An O atom (bonded to 3 In and 1 Zn; 3.62 Å from the defect) at an O vacancy (charge 0; the missing O was bonded to 1 In and 3 Zn; nearest metals In at 1.5 Å, Zn at 2.0 Å, Zn at 2.1 Å, Zn at 2.2 Å and Ga at 3.9 Å) in am-InGaZnO₄ was studied in DFT (r2SCAN) (remark: not checked against measurements; a learned potential made the glass; with the core hole its sign may differ), where its initial-state O 1s binding-energy shift (relative to its element's mean in the defect-free film) equals 0.10 eV and its initial-state O 1s binding-energy shift (relative to the same atom without the defect) equals 0.02 eV.